Calculated properties

We ran transition-state theory on r2SCAN+rVV10 (no better than guessing on published processes) on the initial uptake of MoO2Cl2 with no inhibitor on Cu(100), with half a layer of Cl in fourfold hollows (c(2×2)) versus amorphous HfO2 with 6.7 OH per nm² (precursor partial pressure 10 Pa) (remark: this method missed its lab check on sticking probabilities; first steps on ideal surfaces, not a film's selectivity; one patch of a glass that a learned potential made; the limits are for a further step that takes 1 s or no time; this approach missed its lab check on selectivity; uptake on Cl-covered Cu is rough) and found that its lower bound of log₁₀(r_A/r_B) with A = Cl-covered Cu and B = HfO₂ at 250 °C is -21.0, its lower bound of log₁₀(r_A/r_B) with A = Cl-covered Cu and B = HfO₂ at 400 °C is -19.9, its lower bound of log₁₀(r_A/r_B) with A = Cl-covered Cu and B = HfO₂ at 550 °C is -19.2, its upper limit of the decimal logarithm of the uptake rate on Cu covered with Cl relative to that on HfO₂ at 250 °C is -9.5, its upper limit of the decimal logarithm of the uptake rate on Cu covered with Cl relative to that on HfO₂ at 400 °C is -8.4 and its upper limit of the decimal logarithm of the uptake rate on Cu covered with Cl relative to that on HfO₂ at 550 °C is -7.7.